First-principles data

crystal, space group, system, theory, result
FrCuCl3, C2/c, -, AM05+U, computed widest gap in the density of states around E_F 3.029 eV; computed highest occupied to lowest unoccupied eigenvalue gap 1.203 eV
Zr2TiTe6, C2/m, "sheet, 1 layer", rMS-RPBEl, electronic density of states near the Fermi level (within about 0.2 eV) 0.320 states/eV per atom
Sn6GeSi5, Pm, -, DFT (PBEsol), electronic density of states near the Fermi level (within about 0.4 eV) 0.095 states/eV per atom
LaCo2P2, P4/nmm, "(100) surface, 6.0 Å film", SOGGA, magnetization M 0.15 μB per atom
(100) Pd2ZnIn2 surface, P4/mbm, 10.3 Å film, DFT (PBEsol), electronic density of states near the Fermi level (within about 0.2 eV) 0.436 states/eV per atom
AcHgO6I, P312, -, r2SCAN meta-GGA, computed widest gap in the density of states around E_F 2.063 eV; computed highest occupied to lowest unoccupied eigenvalue gap 2.063 eV
ZrNbMn4, F-43m, -, DFT (PBEsol), electronic density of states near the Fermi level (within about 0.4 eV) 1.328 states/eV per atom; near-E_F spin polarization 12.50 %; largest atomic spin magnetic moment 0.767 Bohr magnetons
(100) Pb2SnSSe2 surface, Imm2, 8.4 Å film, HSE06 hybrid DFT, computed E_g 1.46 eV